Formula  Space group  System  Functional  Substitutional energy [eV]
In7GaP6Sb2  Cm  Al substituting for In (site 4 of 5), 1 in 14  r²SCAN  -0.48